First-principles data

[GGA-PBEsol] γ-Ni31Si12, Be(i) defect (remark: with one Ni atom pushed out of its site): E_b of one added Be atom = 0.15 eV, relaxation volume of one Be interstitial = 7.9 Å^3
[r2SCAN meta-GGA] NbSnSrNaO6 (F-43m, No. 216): calculated energy gap = 3.9 eV